Q: What does PBE0-D3(BJ)//ωB97X-D3(BJ) give for the ligand-exchange pathway from Al(CH$_3$)$_2$Cl + AlI$_3$ to Al(CH$_3$)$_2$I + AlClI$_2$ in the gas phase (remark: not checked against measurements)?
A: The ΔH of reaction at 298 K is 3.7 kJ mol⁻¹.

Q: What does DFT-HSE06 give for O interstitial in an amorphous In-Ga mixed oxide (In:Ga = 2:1 by moles of metal) (where, in charge state 0, a peroxide bond joins an O lying 1.96 and 2.23 Å from two Ga atoms to an O lying 1.96 Å from Ga and 2.28 Å from In) (remark: a learned potential made the glass; not checked against measurements, and a related check on crystals missed; a single hole may be bound too weakly; one site in one model)?
A: The effective electron–electron correlation energy U is -0.52 eV.

Q: What does r²SCAN ΔSCF on r²SCAN+rVV10 geometries give for a Cl atom (bonded to Si) of intact adsorbed SiCl4 on clean Mo(110) (surface coverage 0.89 nm⁻²) (remark: not checked against measurements; at best metastable, as a reacted form is lower)?
A: The ΔBE_initial(Cl 2p3/2) vs. Cl bonded to Si in SiCl$_4$(g), with Φ of the adsorbate-free surface added is 1.19 eV.

Task: estimate the r²SCAN ΔSCF on r²SCAN+rVV10 geometries result for an O atom (bonded to C and Si) of intact adsorbed Si(OEt)4 on pristine NiAl(110) (surface coverage 1.08 nm⁻²) (remark: its lab check passed, but had no case like this; partly dissociated, with a bond stretched by over 18%; the hole is probably overscreened in this small cell).
Answer: Fermi-referenced O 1s XPS binding energy calibrated to a single measured peak 532.18 eV

Q: What does DFT (LDA) give for the polar Pca2₁ phase of HfO$_2$ with 6.25 cat.% Y and 6.25 cat.% Nb ((001) film, -2% biaxial strain, Hf$_{28}$Y$_2$Nb$_2$O$_{64}$ SQS cell, single domain, axis 1 = long axis, axis 3 ∥ P (fluorite reference)) (remark: not checked against measurements)?
A: The elastic stiffness C$_{11}$ is 478 GPa, the elastic stiffness C$_{22}$ is 419 GPa, the elastic stiffness C$_{33}$ is 427 GPa, the elastic stiffness C$_{23}$ is 160 GPa, the elastic stiffness C$_{13}$ is 160 GPa and the elastic stiffness C$_{12}$ is 215 GPa.

Task: estimate the DD-r²SCAN + one-dimensional multiphonon theory with HSE06 coupling result for a B$_{\mathrm{C}}$ center in 4H-SiC [P6$_3$mc, no. 186] (at a cubic (k) C lattice site, total spin moment 1 μB in the 0 charge state and 0 μB in the -1 charge state) (remark: the carrier changes its orbital on the way; from an extrapolated curve; near or past the s-wave limit, so it only shows fast capture; such values missed their lab check badly, and real capture can be far faster).
Answer: direct nonradiative multiphonon hole capture cross section at T = 300 K, initial charge state -1 1.7e-13 cm²

Q: What does r²SCAN+rVV10 give for one S atom on pristine 2D SiO$_2$ (freestanding hexagonal bilayer) (in its as-landed position) (remark: within the noise)?
A: The ω$_{max}$ of the guest (harmonic, fixed sheet) is 42 1/cm, the ω$_{harm}$ of the guest (2nd highest mode, fixed sheet) is 20 1/cm and the 3rd largest harmonic wavenumber from the guest-only partial Hessian (sheet fixed) is 16 1/cm.

Q: What does LAK ΔSCF on r²SCAN geometries give for an Al atom (bonded to 6 O at 1.86 to 2.12 Å; 3.4 Å into the amorphous Al2O3 from the electrode's outer plane) in a stack of amorphous Al$_2$O$_3$ MIM capacitor with Pt(111) electrodes (remark: atoms' shifts narrowly missed their lab check; one small model of the interface; the oxide's binding energies are probably too high)?
A: The XPS binding energy of Al 2p with respect to the Fermi level, calibrated to a single experimental line is 74.38 eV.